DFT results

compound, symmetry, system, functional, E(compound) − E(competing-phase mixture) in PBEsol [meV per atom]
Zr4Ir, I4/m, compare: mixture, PBEsol against the same mixture relaxed again, 17
pyrochlore Ca2Ir2O7, -, compare: mixture, PBEsol against the same mixture relaxed again, -25
LaMoO4, C2/c, compare: mixture, PBEsol against the same mixture relaxed again, 41
Th2TcAl3, P63/mmc, compare: mixture, PBEsol against the same mixture relaxed again, -38
Ni3In2Se2, R-3m, compare: mixture, PBEsol against the same mixture relaxed again, -76
strontium zirconium selenide, Pnma, compare: mixture, PBEsol against the same mixture relaxed again, 7